DFT results

compound, symmetry, method, electron effective mass m* [mₑ]
C6H22Br4N2Sn, P-1, r²SCAN+D3(BJ), 0.97